First-principles data

## Ag2MoO4 (silver molybdate) in Fd-3m, no. 227
r²SCAN results
field gradient Vzz (Ag): 4.60 ×10²¹ V/m²
field gradient's asymmetry (Ag): 0.00
field gradient Vzz (Mo): 0.00 ×10²¹ V/m²
field gradient Vzz (O): 2.89 ×10²¹ V/m²
field gradient's asymmetry (O): 0.00
quadrupole coupling size (O): 1.79 MHz

## Al4MgY in Immm, no. 71
r²SCAN results
field gradient Vzz (Al): 1.85 ×10²¹ V/m²
field gradient's asymmetry (Al): 0.35
quadrupole coupling size (Al): 6.54 MHz
highest NQR line (Al): 1.92 MHz

## Ti2AcNaO6 in Imm2, no. 44
r²SCAN results
field gradient Vzz (Na): -0.33 ×10²¹ V/m²
field gradient's asymmetry (Na): 0.34
quadrupole coupling size (Na): 0.824 MHz
highest NQR line (Na): 0.420 MHz
field gradient Vzz (Ac): -2.64 ×10²¹ V/m²
field gradient's asymmetry (Ac): 0.60

## HgYKCl6 in P-31c, no. 163
r²SCAN+rVV10 results
field gradient Vzz (Cl): 6.34 ×10²¹ V/m²
field gradient's asymmetry (Cl): 0.99
quadrupole coupling size (Cl): 12.5 MHz
highest NQR line (Cl): 7.21 MHz

## TaP2O7 in P21, no. 4
r²SCAN results
field gradient Vzz (Ta): 14.1 ×10²¹ V/m²
field gradient's asymmetry (Ta): 0.58
quadrupole coupling size (Ta): 1079 MHz
highest NQR line (Ta): 223 MHz

## SbO3H in Fdd2, no. 43
r²SCAN results
field gradient Vzz (Sb): 21.8 ×10²¹ V/m²
field gradient's asymmetry (Sb): 0.17
quadrupole coupling size (Sb): 286 MHz
highest NQR line (Sb): 85.3 MHz
field gradient Vzz (H): 4.03 ×10²¹ V/m²
field gradient's asymmetry (H): 0.10

## Sn2PaTl2S6 in C2/m, no. 12
r²SCAN+rVV10 results
field gradient Vzz (Tl): -8.52 ×10²¹ V/m²
field gradient's asymmetry (Tl): 0.12
field gradient Vzz (Sn): 1.08 ×10²¹ V/m²
field gradient's asymmetry (Sn): 0.23

## SnZrCuS4 in Imma, no. 74
r²SCAN results
field gradient Vzz (Cu): -1.30 ×10²¹ V/m²
field gradient's asymmetry (Cu): 0.84
quadrupole coupling size (Cu): 6.91 MHz
highest NQR line (Cu): 3.84 MHz
field gradient Vzz (Zr): -2.83 ×10²¹ V/m²
field gradient's asymmetry (Zr): 0.51